Simulation summary

1. gaseous Sn(NHMe)4⁺, doublet, cation of: tetrakis(methylamido)tin: ωB97X-D3(BJ) length of the shortest bond between central Sn and ligand N 1.957 Å, longest center-to-ligand Sn–N distance 2.211 Å, minimum bond angle θ(N–Sn–N) 93 °, largest N–Sn–N bond angle 126 °
2. gaseous [Sn(NMe2)2]2: PBE0-D3(BJ) minimum Sn-N distance from the central atom to a ligand 2.055 Å, longest Sn–N distance from central atom to ligand 2.286 Å, IAO partial charge of the central Sn atom 0.68 e, Q_Bader of the central Sn 1.15 e, intramolecular distance between the two central atoms 3.414 Å
3. gaseous Sn(NEt2)4: PBE0-D3(BJ) minimum Sn-N distance from the central atom to a ligand 2.021 Å, longest Sn–N distance from central atom to ligand 2.047 Å, IAO partial charge of the central Sn atom 1.44 e, Q_Bader of the central Sn 2.17 e